First-principles data

We ran r²SCAN, with independent particles on PaB12 (Fm-3m) (gap: HSE06, wavelength: 385, period: 100, width: 30, height: 150) and found that its film n at 385 nm is 3.50 and its thin-film extinction coefficient (k) at λ = 385 nm is 2.69.